Calculated properties

r2SCAN meta-GGA gives Li5NCl2 (R-3m, rhombohedral) (uniaxial [1-100] strain of -0.75%) a mean lateral strain ε_lat of 0.150 %.

DFT-LDA gives Al (-3.6% biaxial strain parallel to (110), zero out-of-plane strain) (remark: doubtful: it includes the strain energy of another functional's geometry) a total energy per atom referenced to zero strain of -0.269 meV per atom.

DFT (PBE) gives ZrTiGe2 (Pmmn) a near-Fermi-level density of states (DOS, window half-width ≈ 0.2 eV) of 0.399 states/eV per atom.

DFT-LDA predicts that SnGe3 (R3m, rhombohedral) (uniaxial [11-20] strain of -0.5%) has a mean atomic volume of 24.5 Å³/atom.

MACE-MPA-0 (machine-learned potential) gives Cd2MnZnS4 (Cm) a compression modulus of 54 GPa.

r2SCAN meta-GGA gives ZrCu (P4/nmm, tetragonal) (lattice parameters set to ZrAg values) a theoretical band gap Eg of 0.00 eV.

DFT (PBE) predicts that YPdGe (F-43m, cubic) has a theoretical band gap Eg of 0.00 eV.

DFT (PBEsol) gives ZnTaNbO6 (P42nm, tetragonal) a hole effective mass (harmonic mean over directions) of 1.870 m₀.